According to rev-vdW-DF2, K adatom on free-standing monolayer 2H-MoTe2 (remark: depends on the cell's size; a carrier spreads over the cell; such values missed their lab check) has a charge-state transition level (+/0) referenced to the VBM of 0.84 eV, a charge-state transition level (+/0) under the CBM of 0.27 eV and a (+1/0) transition level referenced to vacuum of -4.24 eV.
According to PBEsol on r2SCAN geometries, an interstitial metal atom, Y, in a-SiN:H with hydrogen concentration of 20 at.% (charge state +3, EF at midgap, averaged over the lowest-energy site of each cell) (remark: not checked against measurements; the glass is a bond-switching model) has a solution energy relative to bulk Y of -0.15 eV and an insertion energy relative to an isolated Y atom of -4.77 eV.
According to HSE06 on r2SCAN geometries, an O atom (bonded to 2 In and 1 Ga; to 3 In and 1 Ga without the defect; 3.24 Å from the defect) at an O vacancy (charge 0; the missing O was bonded to 2 In and 1 Ga; nearest metals In at 1.6 Å, In at 1.8 Å, Ga at 2.2 Å, Ga at 3.6 Å and Ga at 3.7 Å) in a-InGaO (In:Ga = 1:1) (remark: such values missed their lab check; a learned potential made the glass) has a C_Q(¹⁷O) of 3.79 MHz.
At the rev-vdW-DF2//r2SCAN+rVV10 level, the etch step (*O)2SiF(OH) + HF(g) + H2O(g) → (*O)SiF2(OH) + *OH + H2O(g) (HF breaking the Si-O back bond, with H2O as the proton's relay) on hydroxylated α-quartz SiO2(0001) surface with a geminal silanol density of 9.7 OH/nm² (1.44 nm² surface cell) (remark: r2SCAN+rVV10 missed its lab check on barriers; a higher saddle may lie on the way; the saddle covers only a later part of the step) shows an intrinsic activation energy (relative to the adsorbed reactant) of 1.42 eV and an energy of the transition state relative to the isolated reactants of 0.47 eV.